DFT results

According to PBEsol + Landauer transport, the C54 TiSi2(001) / 7.7 F atoms per nm² / bcc Mo(110) junction (listed from the bottom up, matched at 4:11 surface cells, strained by up to 2%, each crystal's close-packed rows turned from the last one's by 13°, with a the shortest axis and c the longest) (remark: the same calculation in r2SCAN missed its lab check on sharp joins of pure metals; an idealized interface; a lower structure may exist) has a specific resistance of 3.77 fΩ m², a mean electron reflection probability (incident from the lower TiSi2) of 63.3 %, a mean electron reflection probability (incident from the upper Mo) of 83.6 % and a Landauer conductance per area of 0.1950 ×10¹⁵ S/m².

According to r2SCAN+rVV10, imidazole adsorbed on dried amorphous SiO2, with strained, exposed Si and 1.4 free OH per nm² (not dissociated, surface concentration 0.69E14 cm-2) (remark: this method missed its lab check; one small patch, and a learned potential made the glass; the surface is metastable, as it has a lower form) has an adsorption energy (negative if bound) of -1.96 eV.

According to ωB97M-V//ωB97X-D3(BJ), gaseous SiF3(NEt2) (name: (diethylamino)trifluorosilane) (remark: not checked against measurements; the ion is at best metastable) has an anion vertical detachment energy of 1.61 eV.

At the B2GP-PLYP-D3(BJ)//ωB97X-D3(BJ) level, the gas-phase ion-pair formation e⁻ + EtCHO → CH2CH2CHO⁺ (much stretched) + H⁻ + e⁻ (parent molecule: propanal) (remark: not checked against measurements; DFT may falsely share the charge between the ion's pieces) shows a thermochemical threshold energy at 0 K of 11.79 eV.

According to PBEsol + non-self-consistent spin-orbit coupling on rescaled r2SCAN geometries, a free-standing 0.81 nm diameter [111] nanowire of Ir (Fm-3m) (24 atoms per repeat, 300 K, current along the wire) (remark: not checked against measurements; functionals differ widely on its moments; the k-mesh may miscount a channel) has a ballistic conductance of 2.01 G₀, a ballistic conductance per cross-sectional area of 0.306 ×10¹⁵ S/m², a ratio to the bulk's ballistic conductance per area of 0.167 and a ratio to the bulk's conductivity (at the same constant relaxation time) of 0.0167.

At the transition-state theory on rev-vdW-DF2//r2SCAN+rVV10 level, the reaction [C4H9S]* + Hf(NMe2)4 → NMe2* + [C4H9S]Hf(NMe2)3* (Hf(NMe2)4 = tetrakis(dimethylamido)hafnium) at a full inhibitor layer of diethyl sulfide (bound by Et2S → C4H9S* + ½ H2; 2.7 per nm²), less one molecule per cell, on bare Cu(111) (1.48 nm² cell, gas at 10 Pa) (remark: not checked against measurements; with estimated vibrations) shows a log10 of the rate constant of the reaction from the adsorbed state in s⁻¹ (250 °C) of -7.3.

According to rev-vdW-DF2//r2SCAN+rVV10, the (010) face of orthorhombic NiSi (Pnma, b shortest), initially bare, with fluorine adsorbed at an areal density of 0.9 atoms nm⁻² (in-plane supercell area: 1.13 nm2) (remark: a rebuilt layer, which a real surface needn't reach; the starting surface has a lower form) has a work function of 5.04 eV and a change in work function from the unmodified surface of 0.17 eV.

At the r2SCAN+rVV10 level, Hf$_{0.5}$Zr$_{0.5}$O$_2$:Ca (3.12 cat%) in the monoclinic P21/c phase with compensating V_O on 1.56% of sites (epitaxially strained to the (001) plane of the polar phase at +3% biaxial strain, in its own lowest-energy orientation, single Zr$_{16}$Hf$_{15}$CaO$_{63}$ SQS) shows a mean Bader charge of Ca of 1.57 e, a mean Bader charge of Hf of 2.72 e, a mean Bader charge of Zr of 2.68 e and a mean Bader charge of O of -1.35 e.

According to r2SCAN+rVV10, single Y atom on free-standing ML 1H-MoTe$_2$ with one empty Te column (remark: this method missed its lab check) has a binding energy (at its deepest site, against the free atom, positive if bound) of 5.28 eV, an energy relative to the free atom (at the transition state for passing through) of -4.22 eV, an energy relative to bulk Y (at its deepest site) of -0.95 eV, an energy relative to bulk Y (at the transition state for passing through) of 0.11 eV, an energy relative to an adatom on the pristine sheet (at its deepest site) of -3.26 eV and an energy relative to an adatom on the pristine sheet (at the transition state for passing through) of -2.20 eV.

At the RPBE//rev-vdW-DF2 level, the reaction CH3CN* → CH2CN* + H* on Co/Si-terminated CoSi(100) (remark: not checked against measurements) shows a reaction energy (each species adsorbed separately) of 0.63 eV.

At the r2SCAN ΔSCF level, P incorporated on the Si sublattice in sinoite (disilicon dinitride oxide) (charge -1, atom: N with 2 Si at 1.73 to 1.74 Å and 1 P at 1.76 Å, 1.7 Å from the defect) (remark: such values missed their lab check) shows a core-level N 1s binding-energy shift (relative to the perfect crystal) of -0.77 eV, an initial-state part of the N 1s shift (relative to the perfect crystal) of -0.44 eV and a final-state (screening) part of the N 1s shift (relative to the perfect crystal) of -0.33 eV.

According to HSE06-D3(BJ)//r2SCAN+rVV10, the reaction SiCl2(g) + H* → SiHCl2* (insertion in a surface bond) at a surface Ge atom next to Si on H-covered Si(001)-2×1 (2.36 nm² cell) (remark: not checked against measurements) has an adsorption energy before reaction (negative if bound) of -0.78 eV and a reaction energy (from the separated reactants to the product) of -2.30 eV.